crystal; symmetry; method; reflectance dip wavelength [nm]; dip reflectivity R_dip [%]
Ti₄ZnC₂Bi; P6̄m2, #187; r²SCAN; 410; 41
BaIr; P63/mmc; r²SCAN+rVV10; 580; 36
Zr8C3N3S2; P-3m1; r²SCAN; 460; 36
AmYN₂; R3̄m, #166; r²SCAN; 600; 25
Al₅Ca₄; P6₃/mmc, #194; r²SCAN; 410; 50
HfNiPtAl; F-43m; r²SCAN; 660; 31
Cu₄MgLa₅; P4/mmm, #123; r²SCAN; 560; 51
La₃BaS₄; P6₃/mmc, #194; r²SCAN+rVV10; 540; 9
L12 Au₃Ag; -; r²SCAN; 460; 38
Al₂In₄Ba₃; C2/m, #12; r²SCAN; 620; 27
ScTe₂; Immm, #71; r²SCAN+rVV10; 610; 35
HfSiP; P4/nmm, #129; r²SCAN; 680; 37
Mg₃La₂Sr; P4/mmm, #123; r²SCAN; 440; 52
AuTaZr; P4/nmm, #129; r²SCAN; 580; 48
Zn₅PtZr; P4/mmm, #123; r²SCAN; 650; 46
TaTi₃Te₈; R3̄m, #166; r²SCAN+rVV10; 620; 26
Zn₂Ru₄ZrGe; P4/mmm, #123; r²SCAN; 580; 41
Ir₃Lu₅; P6₃/mcm, #193; r²SCAN; 510; 50
Co₄Mn₃V; I4/mmm, #139; r²SCAN; 440; 54
ScAg2Zn; F-43m; r²SCAN; 420; 33
SrYAuSi3; Fmmm; r²SCAN; 420; 42
Ir₇Y₄Ge₆; Im3̄m, #229; r²SCAN; 410; 47
PdRhLaAs₂; P4/nmm, #129; r²SCAN; 550; 35
IrScLa; P4/nmm, #129; r²SCAN; 550; 37